When BaSnGe (Pnma, no. 62) (ISPIN = 1) is calculated with r2SCAN meta-GGA, the computed lowest direct bandgap is 0.72 eV.